* PdAu2In3 (Cmmm), Pt substituting for Pd, 1 in 6: r²SCAN density of states within about 0.4 eV of the Fermi level 0.348 states/eV per atom